DFT results

SevenNet-0 (machine-learned potential) predicts that tetragonal La2FeAlO6 (lanthanum iron aluminum oxide) (space group #123) has a C44 of 90.50 GPa.

PET-OMat-S (machine-learned potential) gives hexagonal Ir4SiPd (space group #187) a C44 of 53.15 GPa and a Poisson's ratio (Voigt–Reuss–Hill average) of 0.439.

SevenNet-0 (machine-learned potential) gives β-Mg3As2 a C44 of 19.11 GPa, a Poisson's ratio (Voigt–Reuss–Hill average) of 0.357, an aggregate compressional wave velocity V_P of 4.667 km/s, a transverse elastic wave velocity in the polycrystal of 2.198 km/s and a Debye temperature Θ_D from the average sound velocity of 263.9 K.

PET-OMat-S (machine-learned potential) predicts that rhombohedral NiCo3GeSi3 (space group #146) has a C44 of 82.57 GPa, a Poisson's ratio (Voigt–Reuss–Hill average) of 0.296, an aggregate compressional wave velocity V_P of 6.578 km/s, a transverse elastic wave velocity in the polycrystal of 3.538 km/s and a Debye temperature Θ_D from the average sound velocity of 523.1 K.

SevenNet-l3i5 (machine-learned potential) predicts that tetragonal Ba2ZrSnO6 (barium zirconium tin oxide) (space group #123) (using the Sr2ZrSnO6 cell parameters) has a C44 of 90.65 GPa.

PET-OMat-S (machine-learned potential) predicts that hexagonal Li-Zr-Ta compound LiZrTa (space group #194) has a C44 of 34.47 GPa.

PET-MAD-S 1.6 (machine-learned potential) predicts that rhombohedral TaTi4C2N3 (space group #160) has a C44 of 189.0 GPa, a Poisson's ratio (Voigt–Reuss–Hill average) of 0.239, an aggregate compressional wave velocity V_P of 8.020 km/s, a transverse elastic wave velocity in the polycrystal of 4.694 km/s and a Debye temperature Θ_D from the average sound velocity of 718.7 K.

Stillinger-Weber (force field) gives wurtzite ZnSe (space group P63mc) a C44 of 25.08 GPa.

PET-OMat-S (machine-learned potential) predicts that rhombohedral AlGa6Sb3As4 (space group #160) has a C44 of 29.08 GPa, a Poisson's ratio (Voigt–Reuss–Hill average) of 0.243, an empirical-model Hv of 4.869 GPa, an aggregate compressional wave velocity V_P of 4.361 km/s, a transverse elastic wave velocity in the polycrystal of 2.541 km/s and a Debye temperature Θ_D from the average sound velocity of 281.9 K.

DFT (LDA) gives Sn2PbSeTe2 (space group P3m1) a C44 of 39.72 GPa, a Poisson's ratio (Voigt–Reuss–Hill average) of 0.257, an aggregate compressional wave velocity V_P of 3.407 km/s, a transverse elastic wave velocity in the polycrystal of 1.948 km/s and a Debye temperature Θ_D from the average sound velocity of 208.9 K.

MACE-MPA-0 (machine-learned potential) gives GeSi11 (space group P3m1) a C44 of 43.24 GPa, a Poisson's ratio (Voigt–Reuss–Hill average) of 0.245, an empirical-model Hv of 7.853 GPa, an aggregate compressional wave velocity V_P of 7.788 km/s, a transverse elastic wave velocity in the polycrystal of 4.523 km/s and a Debye temperature Θ_D from the average sound velocity of 543.6 K.

DFT-PBE gives Cu3Au-type Ir3Nb a C44 of 246.9 GPa, a Poisson's ratio (Voigt–Reuss–Hill average) of 0.232, an aggregate compressional wave velocity V_P of 5.654 km/s, a transverse elastic wave velocity in the polycrystal of 3.341 km/s and a Debye temperature Θ_D from the average sound velocity of 446.1 K.

PET-OMat-S (machine-learned potential) predicts that tetragonal ordered W0.25Mo0.75 (space group #123) has a C44 of 107.0 GPa, a Poisson's ratio (Voigt–Reuss–Hill average) of 0.297, an aggregate compressional wave velocity V_P of 5.846 km/s, a transverse elastic wave velocity in the polycrystal of 3.139 km/s and a Debye temperature Θ_D from the average sound velocity of 415.1 K.

DFT-PBE gives cubic Ru (space group #225) a C44 of 250.0 GPa, a Poisson's ratio (Voigt–Reuss–Hill average) of 0.244, an aggregate compressional wave velocity V_P of 6.796 km/s, a transverse elastic wave velocity in the polycrystal of 3.954 km/s and a Debye temperature Θ_D from the average sound velocity of 544.4 K. Measurements on Ru (P63/mmc) find a longitudinal speed of sound of 6530 m/s and a Debye temperature of 600 K (0 K). Measurements on Ru (hcp, P63/mmc) find a Poisson's ratio of 0.25 and a transverse speed of sound of 3.74 km/s.

PET-OMat-S (machine-learned potential) gives trigonal ordered In0.25Ga0.75N (space group #156) a C44 of 73.06 GPa, a Poisson's ratio (Voigt–Reuss–Hill average) of 0.254, an empirical-model Hv of 13.03 GPa, an aggregate compressional wave velocity V_P of 6.521 km/s, a transverse elastic wave velocity in the polycrystal of 3.743 km/s and a Debye temperature Θ_D from the average sound velocity of 529.0 K.

DFT-PBEsol gives tetragonal ordered InP0.5As0.5 (space group #115) a C44 of 38.59 GPa, a Poisson's ratio (Voigt–Reuss–Hill average) of 0.293, an empirical-model Hv of 4.386 GPa, an aggregate compressional wave velocity V_P of 4.365 km/s, a transverse elastic wave velocity in the polycrystal of 2.363 km/s and a Debye temperature Θ_D from the average sound velocity of 262.4 K.

SevenNet-0 (machine-learned potential) predicts that trigonal Ti5NbN6 (titanium niobium nitride) (space group #164) has a C44 of 183.6 GPa, a Poisson's ratio (Voigt–Reuss–Hill average) of 0.309, an aggregate compressional wave velocity V_P of 8.715 km/s, a transverse elastic wave velocity in the polycrystal of 4.585 km/s and a Debye temperature Θ_D from the average sound velocity of 711.8 K.

PET-OMAD-S (machine-learned potential) gives Nb5Al2C3 (space group R-3m) a C44 of 133.2 GPa.

DFT-PBE predicts that cubic Cu (space group #225) has a C44 of 78.29 GPa, a Poisson's ratio (Voigt–Reuss–Hill average) of 0.338, an aggregate compressional wave velocity V_P of 4.847 km/s, a transverse elastic wave velocity in the polycrystal of 2.395 km/s and a Debye temperature Θ_D from the average sound velocity of 349.9 K. In experiments on it, the C44 is 75.4 GPa (fcc), the Poisson's ratio is 0.34 (isotropic), the longitudinal speed of sound is 4700 m/s (mean value), the transverse speed of sound is 2.26 km/s (293 K, isotropic solid) and the Debye temperature is 344 K (calorimetric, limit T to 0 K).

PET-OMat-S (machine-learned potential) predicts that tetragonal Pt-Co-Cu-Al compound PtCoCuAl (space group #99) has a C44 of 117.5 GPa, a Poisson's ratio (Voigt–Reuss–Hill average) of 0.347, an aggregate compressional wave velocity V_P of 4.670 km/s, a transverse elastic wave velocity in the polycrystal of 2.263 km/s and a Debye temperature Θ_D from the average sound velocity of 322.5 K.

PET-MAD-S 1.6+D3(BJ) (machine-learned potential) predicts that tetragonal ordered ZnSe0.5S0.5 (space group #115) has a C44 of 44.15 GPa, a Poisson's ratio (Voigt–Reuss–Hill average) of 0.302, an aggregate compressional wave velocity V_P of 4.837 km/s, a transverse elastic wave velocity in the polycrystal of 2.578 km/s and a Debye temperature Θ_D from the average sound velocity of 311.8 K.

PET-MAD-S 1.6 (machine-learned potential) predicts that rhombohedral NaYF4 (sodium yttrium fluoride) (space group #166) has a C44 of 30.59 GPa, a Poisson's ratio (Voigt–Reuss–Hill average) of 0.238, an aggregate compressional wave velocity V_P of 5.313 km/s, a transverse elastic wave velocity in the polycrystal of 3.116 km/s and a Debye temperature Θ_D from the average sound velocity of 428.6 K.

MACE-MPA-0 (machine-learned potential) predicts that trigonal ordered Na0.5Li0.5S (space group #156) (75% unlike-species pairs, P3m1 ordering) has a C44 of 6.93 GPa, a frequency of the highest optical mode at Γ in the computed cell of 458.7 1/cm, a total energy minus that of the P3m1 configuration in which 50% of pairs are unlike of -19.08 meV/atom, a Poisson's ratio (Voigt–Reuss–Hill average) of 0.320, an aggregate compressional wave velocity V_P of 4.530 km/s and a transverse elastic wave velocity in the polycrystal of 2.332 km/s.

PET-OMAD-S+D3(BJ) (machine-learned potential) gives tetragonal ordered Ga0.5Al0.5P (space group #115) a C44 of 57.21 GPa.